We ran DFT (r2SCAN) on an In atom (bonded to 4 O and 1 H; to 5 O without the defect; 1.91 Å from the defect) at an O vacancy holding one H (charge -1; as H on metal; the missing O was bonded to 2 In and 1 Ga; nearest metals Ga at 1.7 Å, In at 1.9 Å, Ga at 3.3 Å, Zn at 3.6 Å and In at 3.7 Å) in InGaZnO4 (amorphous, low density, 4.75 g/cm³) (remark: such values missed their lab check, which had only other elements; a learned potential made the glass; it may ionize in a larger cell; metals trap two of the electrons, and in HSE06 such forms are almost never as stable as charge +1) and found that its ¹¹⁵In quadrupolar coupling constant C_Q is -76 MHz and its EFG tensor asymmetry is 0.85.